Computed values

## TiWN (space group I41md)
PBEsol+DMFT results
maximum dynamically screened moment of a d shell in the paramagnetic state: 0.109 μB
max. instantaneous d moment: 1.514 μB
m*/m_band: 1.116

## FePd3 (space group P63/mmc)
PBEsol+DMFT results
maximum dynamically screened moment of a d shell in the paramagnetic state: 3.018 μB
max. instantaneous d moment: 3.120 μB

## NaBaCoH6 (space group F-43m), Ca substituting for Ba, 1 in 4
PBEsol+DMFT results
maximum dynamically screened moment of a d shell in the paramagnetic state: 0.000 μB
max. instantaneous d moment: 1.186 μB

## CsCl-type cobalt monosilicide (space group Pm-3m)
PBEsol+DMFT results
maximum dynamically screened moment of a d shell in the paramagnetic state: 0.256 μB
max. instantaneous d moment: 1.310 μB

## Fe6Co (space group I4/mmm)
PBEsol+DMFT results
maximum dynamically screened moment of a d shell in the paramagnetic state: 2.174 μB
max. instantaneous d moment: 2.546 μB

## SrVO3(010) surface (space group P21/m), 4.0 Å thin film
PBEsol+DMFT results
maximum dynamically screened moment of a d shell in the paramagnetic state: 0.974 μB
max. instantaneous d moment: 1.586 μB

## TiMnO4 (space group P21/c)
PBEsol+DMFT results
maximum dynamically screened moment of a d shell in the paramagnetic state: 2.916 μB
max. instantaneous d moment: 3.122 μB

## VMn2Al5 (space group I4/mmm), (100) surface, 3.8 Å film
PBEsol+DMFT results
maximum dynamically screened moment of a d shell in the paramagnetic state: 3.038 μB
max. instantaneous d moment: 3.289 μB

## gallium(II) sulfide (space group R-3m), Ti replacing Ga, doped with 12.5% titanium
PBEsol+DMFT results
maximum dynamically screened moment of a d shell in the paramagnetic state: 0.892 μB
max. instantaneous d moment: 1.562 μB

## VCr2 (space group I4/mmm), (001) surface, 4.3 Å film
PBEsol+DMFT results
maximum dynamically screened moment of a d shell in the paramagnetic state: 2.227 μB
max. instantaneous d moment: 2.974 μB

## VFeIrRh (space group I-4m2), Al replacing Fe, substituted fraction x = 1/8
PBEsol+DMFT results
maximum dynamically screened moment of a d shell in the paramagnetic state: 1.732 μB
max. instantaneous d moment: 2.352 μB

## Fe2AlSi (space group P4/mmm)
PBEsol+DMFT results
maximum dynamically screened moment of a d shell in the paramagnetic state: 0.204 μB
max. instantaneous d moment: 1.592 μB
m*/m_band: 1.369